1. monoclinic Zr$_{3}$WSi$_{2}$Ge$_{2}$ (No. 6): rSCAN calculated band gap E$_{g}$ 0.00 eV
2. monoclinic Mo$_{3}$TaS$_{5}$Te$_{3}$ (No. 6), +1.6% uniaxial strain along [100]: r²SCAN+D3(BJ) calculated band gap E$_{g}$ 0.00 eV
3. orthorhombic HfGeSi$_{2}$O$_{8}$ (No. 47): HSE06@PBE calculated band gap E$_{g}$ 3.50 eV
4. orthorhombic MoReO$_{6}$ (No. 65): r2SCAN meta-GGA cell volume per atom 14.7 Å^3/atom
5. cubic PbCsBr$_{3}$: DFT-LDA density 4.969 g/cm³, mean nearest-neighbour distance 3.133 Å, a-axis length 5.786 Å, minimum pair distance r$_{min}$ around Pb sites 2.893 Å [observed: a = 5.874 Å (cubic perovskite); PbCsBr3 (orthorhombic, Pnma): density = 4.87 g/cm³ (300 K)]
6. tetragonal ordered FeSe$_{0.25}$Te$_{0.75}$ (No. 99): SevenNet-l3i5 (machine-learned potential) (remark: doubtful: it includes the strain energy of another functional's geometry) ΔH$_{f}$ -0.13 eV atom⁻¹
7. GdRh4Sn2Ge4 (I-42m): PBE+U ΔH$_{f}$ -0.57 eV atom⁻¹
8. trigonal Al$_{6}$NP$_{2}$As$_{3}$ (No. 156): DFT (PBEsol) a-axis length 3.827 Å, c 18.77 Å, density 3.226 g/cm³, mean nearest-neighbour distance 2.280 Å
9. tetragonal ordered Zr$_{0.5}$Hf$_{0.5}$O$_{2}$ (No. 115), at 9 GPa: r2SCAN meta-GGA calculated band gap E$_{g}$ 4.85 eV
10. trigonal La$_{2}$O$_{3}$ (No. 164), on the lattice of Y2O3: PET-OMat-S (machine-learned potential) shear modulus (VRH average) 62.84 GPa, VRH-averaged elastic modulus E 173.3 GPa, C$_{11}$ 370.4 GPa, C$_{12}$ 275.9 GPa, C$_{13}$ 198.0 GPa, C$_{33}$ 226.8 GPa
11. trigonal Nb$_{2}$Ta$_{2}$TiHfC$_{6}$ (No. 156), +2.4% uniaxial strain along [0001], other dimensions held: r²SCAN+SOC density of states within about 0.4 eV of the Fermi energy 0.296 states/eV per atom
12. orthorhombic FeGe$_{2}$ (No. 69), +1% biaxial strain in the (110) plane: DFT (PBEsol) a-axis length 4.932 Å, b-axis length 8.187 Å, c 8.330 Å, density 7.944 g/cm³, mean nearest-neighbour distance 2.506 Å, shortest bond length from Fe to its first coordination sphere 2.466 Å [observed: unstrained FeGe2 (tetragonal, I4/mcm): density = 7.7 g/cm³]
13. BAlP2 (P-4m2): DFT-LDA cell volume per atom 15.6 Å^3/atom
14. trigonal HgCd$_{5}$S$_{3}$Te$_{3}$ (No. 156): PET-MAD-S 1.6 (machine-learned potential) shear modulus (VRH average) 12.06 GPa, VRH-averaged elastic modulus E 33.23 GPa, C$_{11}$ 64.56 GPa, C$_{12}$ 36.28 GPa, C$_{13}$ 32.07 GPa, C$_{33}$ 75.91 GPa
15. hexagonal CuRu (No. 187): DFT (PBEsol) density 10.78 g/cm³, mean nearest-neighbour distance 2.608 Å, a-axis length 2.608 Å, c 4.304 Å, average of the 12 shortest interatomic distances from the Cu site 2.617 Å
16. monoclinic GaFe$_{2}$P (No. 4): PET-OMat-S (machine-learned potential) cell volume per atom 11.8 Å^3/atom
17. alpha-Sn$_{2}$P$_{2}$O$_{7}$, -0.5% biaxial strain in the (001) plane: HSE06@PBE calculated band gap E$_{g}$ 4.20 eV
18. rhombohedral CrY$_{2}$CaO$_{6}$ (No. 148), at 4 GPa: DFT-LDA calculated band gap E$_{g}$ 0.00 eV
19. Mn2Ni (P4/nmm): DFT-LDA calculated band gap E$_{g}$ 0.00 eV
20. trigonal VZrHfN$_{3}$ (No. 156), on the lattice of HfZrTiN3: DFT (PBE) density of states within about 0.2 eV of the Fermi energy 0.534 states/eV per atom
21. trigonal Ga$_{2}$AlLi$_{2}$As (No. 156), +3% biaxial strain in the (10-10) plane, other dimensions held: PET-OMat-S (machine-learned potential) strain energy 10.32 meV/atom, direction-averaged in-plane stress σ$_{ip}$ (positive for tension) 2.851 GPa
22. tetragonal VZrN$_{2}$ (No. 123), at 2.5 GPa: DFT-LDA density of states within about 0.2 eV of the Fermi energy 0.712 states/eV per atom, spin polarisation of the electronic states near the Fermi level 15.69 %, maximum spin magnetic moment on a single atom 0.331 μB
23. tetragonal BiZnBaF (No. 129): PET-MAD-S 1.6+D3(BJ) (machine-learned potential) cell volume per atom 24.5 Å^3/atom
24. monoclinic Pb$_{2}$Lu$_{2}$O$_{7}$ (No. 12): HSE06@PBE calculated band gap E$_{g}$ 2.58 eV